Calculated properties

Si(100)-p(2×2) (clean, buckled dimers), surface Si atom (bonded to 3 Si, and to O of the adsorbate; 0.4 Å below the adsorbate-free surface's top heavy atom) beside reacted Mo(CO)6 (split into C5MoO5 (on Si) and CO (on Si)), coverage 0.85 × 10¹⁴ cm⁻²
functional: r2SCAN+rVV10
remark: other products may be lower
min. Si-Si bond distance: 2.36 Å
Si-Si bond length (max): 2.42 Å
bond length between surface Si and adsorbate O: 1.91 Å